Simulation summary

bare Ir(111) surface, band of the umbrella of CH3 bonded to Pt (the higher in wavenumber of 2 such; one mode per cell) at the reacting site after the step Pt(MeCp)Me3 → C9H15Pt* + H* (Pt(MeCp)Me3 dissociates at a C-H bond of the ring's methyl), simulation cell of 1.0 nm² by r²SCAN+rVV10 (remark: not checked against measurements; the product may have lower forms) -> infrared intensity per cell for polarization perpendicular to the surface 40 km/mol
Q³ α-cristobalite SiO$_{2}$(101) surface (4.9 SiOH nm⁻²), band of the antisymmetric C-H stretch of CH3 bonded to C (mixed with the C-H stretch of CH2 bonded to C and N; 13 modes per cell) at the reacting site after the step O-H* + Hf(NEt2)4 → O-Hf(NEt2)3* + HNEt2, simulation cell of 1.6 nm² by PBEsol (remark: not checked against measurements; the product may have lower forms) -> infrared intensity per cell for polarization perpendicular to the surface 51 km/mol
bare Mo(110) surface, band of the umbrella of CH3 bonded to Mo and Si (mixed with the antisymmetric deformation of CH3 bonded to Mo and Si; 3 modes per cell) at the reacting site after the step SiMe3(NMe2) → SiMe3* + NMe2*, simulation cell of 1.1 nm² by PBEsol (remark: not checked against measurements; the product may have lower forms) -> infrared intensity per cell for polarization perpendicular to the surface 3.2 km/mol
bare Rh(111) surface, band of the rock of CH3 bonded to N (the 2nd highest in wavenumber of 3 such; one mode per cell) at the reacting site before the step NMe2* + H* → HNMe2 (earlier: HNMe2 dissociates at a bond to H), simulation cell of 1.0 nm² by PBEsol (remark: not checked against measurements) -> infrared intensity per cell for polarization perpendicular to the surface 0.0 km/mol
amorphous InGaZnO$_{4}$ with 6.9 OH/nm², band of the bend of OH bonded to two Zn (mixed with the bend of OH bonded to Ga; the higher in wavenumber of 2 such; one mode per cell) at the reacting site after the step O-H* + AlMe3 → O-AlMe2* + CH4, simulation cell of 1.2 nm² by rev-vdW-DF2 (remark: not checked against measurements; one small patch, and a learned potential made the glass; the product may have lower forms) -> infrared intensity per cell for polarization perpendicular to the surface 0.1 km/mol
β-Si$_{3}$N$_{4}$(0001) surface terminated with 6.0 NH$_{2}$ and 6.0 NH per nm², band of the scissor of NH2 bonded to Hf (mixed with the scissor of NH2 bonded to Hf and Si; 2 modes per cell) at the reacting site after the step N-HfCl(NH2)2* + NH3 → N-Hf(NH2)3* + HCl (earlier: HfCl4 binds at N-H and loses Cl as HCl, then NH3 replaces the grafted group's Cl with NH2, releasing HCl (twice)), simulation cell of 1.5 nm² by PBEsol (remark: not checked against measurements; the product may have lower forms) -> infrared intensity per cell for polarization perpendicular to the surface 10 km/mol
otherwise H-passivated (110) surface of Si, band of the Si-H stretch of SiH bonded to Ge and two Si (one mode per cell) at the reacting site after the step B2H6(g) → BH3* + BH3(g) (at two bonded surface atoms (bare Ge and bare Ge)), simulation cell of 1.3 nm² by PBEsol (remark: not checked against measurements; the product may have lower forms; rough, from few k-points) -> per-cell infrared absorption intensity summed over x and y in the surface plane 62 km/mol
HfO$_{2}$(001) (monoclinic, hydroxylated, 7.6 bridging OH/nm²), band of the bend of OH bonded to two Hf (the 2nd highest in wavenumber of 3 such; 3 modes per cell) at the reacting site before the step O-H* + MoO2Cl2 → O-MoO2Cl* + HCl, simulation cell of 1.1 nm² by PBEsol (remark: not checked against measurements; rough, from few k-points) -> per-cell infrared absorption intensity summed over x and y in the surface plane 1100 km/mol